* ScAgSn [P-6m2], (11-20) surface, 7.0 Å film: r²SCAN calculated energy band gap 0.0 eV
* Ir<sub>3</sub>Rh<sub>5</sub> [P4/mmm, #123]: HSE calculated energy band gap 0.0 eV